DFT results

optB88-vdW//rev-vdW-DF2 predicts that SiH₂OCH(CH₃)₂ on a C54 TiSi₂(131) surface terminated by both Si and Ti atoms (indexed with a < b < c) (remark: the same calculation in rev-vdW-DF2 missed its lab check) has a formation energy (against CH4(g), H2O(g), SiH4(g) and H2(g)) of -0.79 eV. ωB97M-V//ωB97X-D3(BJ) predicts that gaseous Ag(NH3) (name: amminesilver) has a change in the cation's energy on relaxing from the neutral's geometry of -0.19 eV and a change in the anion's energy on relaxing from the neutral's geometry (the anion is in loosely held pieces) of -0.62 eV. HISS predicts that near-interfacial V_O defect with one S atom added, a-SiO₂ on a-InGaZnO₄, model #2 (a-InGaZnO₄ side of interface 1, d = 3.2 Å) (remark: one site in one model; a nearby site is lower; a lower state of another sort isn't counted; a lower structure may be missing; not checked against measurements) has a passivation reaction energy (negative if exothermic) exchanging atoms with orthorhombic S8 (Fermi level at mid-gap of amorphous InGaZnO4) of -0.37 eV and a passivation reaction energy (negative if exothermic) from H2S, releasing H2 (Fermi level at mid-gap of amorphous InGaZnO4) of 0.12 eV. optB88-vdW//r2SCAN+rVV10 gives the reaction N-H* + SiMe2(tBu)(NMe2) → N-SiMe2(tBu)* + HNMe2 (SiMe2(tBu)(NMe2) = (tert-butyl)(dimethylamino)dimethylsilane) on non-crystalline Si₃N₄ with 4.3 surface NH₂ and 4.3 surface NH per square nanometer (lateral cell area: 1.16 nm²) (remark: r2SCAN+rVV10 missed its lab check on barriers; its edge-sharing tetrahedra may be unusually reactive; one patch of a glass that a learned potential made; the slab has a lower form) an activation barrier (from the adsorbed state) of 1.57 eV and a transition-state energy (relative to the separated reactants) of 0.71 eV.